Compound	Symmetry	Case	Theory	Remark	Result
the reaction HCOOH* → HCOO* + H* on Ir(211) precovered with 1.8 CH2CHCH2 per nm²	-	1.09 nm² cell	r2SCAN+rVV10//rev-vdW-DF2	the same calculation in rev-vdW-DF2 missed its lab check on clean surfaces' barriers; the barrier may be too low, as DFT didn't follow the whole path	transition-state energy relative to the adsorbed reactant 0.32 eV; activation energy of the reverse reaction from the separately adsorbed products 1.59 eV; coverage-induced shift of the transition-state energy from its clean-surface value, both relative to the gas phase 0.07 eV
α-cristobalite SiO2(101) with 4.9 single silanols per nm²	-	reaction O-Zr(NMe2)3* + N2H4 → O-Zr(NMe2)2(NHNH2)* + HNMe2 (co-reactant's ligand exchange; following O-H* + Zr(NMe2)4 → O-Zr(NMe2)3* + HNMe2; the grafted Zr is bonded to one O and one OH of the surface), 1.63 nm² cell	HSE06-D3(BJ)//r2SCAN+rVV10 with a ωB97M-V cluster correction	not checked against measurements; the starting surface has a lower form	adsorption energy E<sub>ads</sub> of the reactant (negative = exothermic) -0.91 eV
bilayer ZnBr<sub>2</sub> on SnSe<sub>2</sub> (CdI<sub>2</sub>-type, parallel, AbC BcA)	-	anion positions in capital letters, lowest plane first, strained to remove the lattice mismatch	r2SCAN+rVV10	not checked against measurements	stacking energy relative to AbC AbC 4.47 meV per unit cell; vertical separation between the closest atomic planes of neighboring layers 3.288 Å; electrostatic potential of the top vacuum region relative to the bottom one 81.9 mV; layer-breathing phonon frequency with the layers treated as rigid 26.7 cm^-1; Δn<sub>e</sub> transferred from the lower to the upper layer -2.39 ×10¹² cm⁻²
o-HfO<sub>2</sub>	Pca2<sub>1</sub>	silicon on the hafnium site paired with scandium on the hafnium site (SiHf–ScHf), most stable configuration of each charge state	DD-r2SCAN	the pair may not be bound; not checked against measurements	ΔV<sub>rel</sub> (q = -3, E<sub>F</sub> = E<sub>V</sub>) 10.6 Å3; relaxation volume for q = -3, E<sub>F</sub> at the CBM 5.1 Å3; change in formation energy per unit tensile biaxial strain in the (001) plane for charge state -3 with the Fermi level at the valence band maximum -272 meV/%; slope of defect formation energy vs. tensile strain, uniaxial stress along [100], charge -3, Fermi level at the valence band edge -21 meV/%
β-Ga2O3	C2/m	Na on Ga's site, charge -2, at a 6-fold site of Ga, Cs symmetry, atom: the defect's Na, with 6 O as neighbours	RPBE at r2SCAN's lattice	-	Einstein wavenumber ν̃_E in the stiffest direction with the remaining atoms held fixed (supercell of 80 sites, one k-point) 359 cm^-1
Re	P6<sub>3</sub>/mmc	free-standing (10-10) slab, 3.11 nm thick,, 26 atomic layers thick, Re termination on both sides, each cut 0.80 Å above the adjacent plane, at 300 K, current ∥ [1-210], atomic-sphere projection	r2SCAN	-	layer-resolved ballistic conductance fraction (layer 19 from the top) 3.6 %; layer-resolved ballistic conductance fraction (layer 20 from the top) 3.8 %; layer-resolved ballistic conductance fraction (layer 21 from the top) 3.5 %; layer-resolved ballistic conductance fraction (layer 22 from the top) 3.5 %; layer-resolved ballistic conductance fraction (layer 23 from the top) 3.4 %; layer-resolved ballistic conductance fraction (layer 24 from the top) 4.3 %
(0001)-oriented α-Al<sub>2</sub>O<sub>3</sub> with a bare surface	-	band of the Al-F stretch of F bonded to Al (one mode per cell) at the reacting site after the step MoF6 → MoF5* + F*, cell area 1.4 nm²	r2SCAN+rVV10	not checked against measurements; the product may have lower forms	absolute IR intensity A per cell (E-field perpendicular to the surface) 92 km/mol
β-Si3N4	P63/m	Ge on Si's site next to Hf on Si's site, charge -2, atom: Ge with 3 N at 1.93 to 2.06 Å, part of the defect	r2SCAN ΔSCF	such values missed their lab check	Ge 2p core-level shift with respect to Ge_Si in the 0 charge state -2.46 eV; Ge 2p BE shift due to initial-state effects, relative to the Ge-on-Si defect at q = 0 -2.31 eV; final-state screening term in ΔE<sub>B</sub>(Ge 2p) relative to Ge_Si(q = 0) -0.15 eV